DFT results

Within HSE06, N incorporated on the O sublattice next to N incorporated on the O sublattice in rutile germania in P42/mnm, #136 (charge +1, spin 1/2, about C1 symmetry, nucleus: O with 3 Ge at 1.85 to 1.93 Å, 2.43 Å from the atom with the most spin) (remark: this charge is never the stable one) is found to have a net p-electron spin within the atom's projector augmented-wave sphere of 0.018 electrons.

Within HSE06, Al on Si's site next to B on Si's site in Si2N2O in Cmc21 (charge +1, spin 3/2, about C1 symmetry, nucleus: O with 2 Si at 1.60 to 1.64 Å, 4.62 Å from the atom with the most spin) is found to have a net p-electron spin within the atom's projector augmented-wave sphere of 0.025 electrons.